Within r2SCAN, PdZn₂Tl₃F₉ (P3̄m1, trigonal) is found to have a shortest Zn–F distance of 2.04 Å, a shortest Pd–F distance of 2.19 Å and a shortest Tl–F distance of 2.94 Å.
Sc2AgAl3 (P-6m2) was studied in r2SCAN, where its scandium 3d density of states at the Fermi energy per eV per scandium atom equals 1.05, its silver 4d density of states at the Fermi energy per eV per silver atom equals 0.092 and its aluminum 3p density of states at the Fermi energy per eV per aluminum atom equals 0.30.